DFT results

When SnCd<sub>3</sub>Rh<sub>4</sub> (Im-3m) is calculated with r²SCAN, from the Fermi surface, the mean plasma frequency is 4.60 eV. We ran r²SCAN, from the Fermi surface on Cu<sub>2</sub>CaO<sub>3</sub> (Pmmn) and found that its mean plasma frequency is 3.87 eV. We ran r²SCAN+rVV10, from the Fermi surface on MoPo<sub>2</sub>Te<sub>2</sub> (P-6m2) and found that its mean plasma frequency is 4.44 eV. When KP<sub>2</sub> (Cmcm) is calculated with r²SCAN+rVV10, from the Fermi surface, the mean plasma frequency is 2.38 eV.